Crystal & Case & Functional & Remark & Energy of segregation from the centre of the film (negative if favourable) [eV per Sm] \\
\hline
a free-standing (101) film of 6 cation layers cut from tetragonal (P42/nmc) ZrO2 & indexed on a 3.6 × 3.6 × 5.2 Å cell, bare, doped with 2 Sm for Zr and 1 O vacancy per 45 Å² cell, dopants in the second cation layer & r²SCAN on r²SCAN+rVV10 geometries & the same calculation in r2SCAN+rVV10 missed its lab check; the doped film is only metastable with the dopants in the middle & -0.431 \\